Crystal	Space group	Method	Mixing energy relative to Mn3CdGe2 and Re3CdGe2 in the P6/mmm structure [meV atom⁻¹]	Poisson's ratio (Voigt–Reuss–Hill average)	Aggregate compressional wave velocity VP [km/s]	Transverse sound velocity vt of the polycrystalline aggregate [km/s]	Debye temperature from elastic wave velocities [K]
orthorhombic CdReMn2Ge2	Cccm, No. 66	PBEsol	8.668	0.276	4.853	2.701	352.8